chalcopyrite AgGaSe2 (space group I-42d) by HSE → computed minimum direct band gap 1.44 eV [experiment: band gap 1.83 eV]
AuPH2 (space group R32) by r²SCAN+rVV10 → computed minimum direct band gap 2.57 eV